| Crystal | Space group | Case | Functional | Remark | Result |
|---|---|---|---|---|---|
| Hf2S2SeTe | Cm | - | r²SCAN+D3(BJ) | - | shortest distance from Te to its first shell of neighbours 2.847 Å; longest distance from Te to its first shell of neighbours 2.855 Å |
| HfSeTe | C2/m | - | PBE+D3(BJ) | - | shortest distance from Te to its first shell of neighbours 2.884 Å; longest distance from Te to its first shell of neighbours 2.886 Å |
| monoclinic HfZrSe2Te2 | P2/m, monoclinic | - | r²SCAN+D3(BJ) | - | shortest distance from Te to its first shell of neighbours 2.876 Å; longest distance from Te to its first shell of neighbours 2.895 Å |
| monoclinic Ge4S2SeTe | Pm, monoclinic | - | rev-vdW-DF2 | - | shortest distance from Te to its first shell of neighbours 2.789 Å; longest distance from Te to its first shell of neighbours 3.290 Å |
| monoclinic Se5Te | C2, monoclinic | - | PBE+D3(BJ) | - | shortest distance from Te to its first shell of neighbours 2.664 Å; longest distance from Te to its first shell of neighbours 2.664 Å |
| Cd6Hg2MgZnTe10 | Pm | - | DFT (PBE) | - | shortest distance from Te to its first shell of neighbours 2.690 Å; longest distance from Te to its first shell of neighbours 2.880 Å |
| HfPtS2Te2 | - | sheet, +3% uniaxial strain in its plane, at right angles to a shortest lattice vector, other dimensions held | DFT (PBEsol) | doubtful | shortest distance from Te to its first shell of neighbours 2.633 Å |
| monoclinic Mo2SSe2Te | Cm, monoclinic | - | r²SCAN+D3(BJ) | - | shortest distance from Te to its first shell of neighbours 2.692 Å; longest distance from Te to its first shell of neighbours 2.697 Å |
| monoclinic Ge3Sc2Se3Te3 | C2/m, monoclinic | - | DFT (PBE) | - | shortest distance from Te to its first shell of neighbours 2.855 Å; longest distance from Te to its first shell of neighbours 3.039 Å |
| monoclinic Sb4Se3Te3 | C2/m, monoclinic | - | PBE+D3(BJ) | - | shortest distance from Te to its first shell of neighbours 2.972 Å; longest distance from Te to its first shell of neighbours 3.095 Å |
| monoclinic BiSbSeTe2 | P21/m, monoclinic | - | PBE+D3(BJ) | - | shortest distance from Te to its first shell of neighbours 2.951 Å; longest distance from Te to its first shell of neighbours 3.081 Å |
| monoclinic Sn4GeS3Te2 | Cm, monoclinic | - | DFT (PBEsol) | - | shortest distance from Te to its first shell of neighbours 2.869 Å; longest distance from Te to its first shell of neighbours 3.208 Å |